{"formula": "HfO2: monoclinic HfO2 with 2 F and 1 Ti added, and 1 Hf and 1 O removed, structure a39395", "xc": "DFT-r2SCAN", "energy relative to the starting structure [eV]": -1.02}
{"formula": "TlInF6", "sg": "R-3", "case": "(01-12) surface", "xc": "band alignment in G0W0 (on r2SCAN's bands)", "ionization energy (G0W0) [eV]": 11.21, "G0W0 electron affinity of the most stable surface [eV]": 5.02}
{"formula": "Li6(SO4)2S", "sg": "#5", "xc": "DFT-r2SCAN", "calculated energy band gap [eV]": 4.61}
{"formula": "IrInSn", "sg": "#216", "xc": "DFT-r2SCAN", "ρ_calc [g/cm^3]": 11.07, "signed distance to the hull of all other phases (positive above) [meV/atom]": -2, "cohesion energy [eV atom⁻¹]": 4.55, "density of states at the Fermi energy [per eV per atom]": 0.50}
{"formula": "GaP with 1×10¹⁵ cm⁻³ Mg at +0.5% strain", "xc": "VASP (r2SCAN)", "BE [meV]": 45.5, "rms radius r_rms [nm]": 2.47, "freeze-out temperature T_f [K]": 82.0}
{"formula": "LiCN(100)", "sg": "#62", "xc": "r2SCAN+rVV10", "γ_surf [J/m^2]": 0.34}
{"formula": "Pb6BeI14", "sg": "#146", "xc": "rev-vdW-DF2", "magnetization M [μB per atom]": 0.00}
{"formula": "Si: silicon with 2 Pt and 2 H added, in charge state −2, structure e179a9", "xc": "Our DFT code (PBEsol)", "energy relative to the starting structure [eV]": -0.35}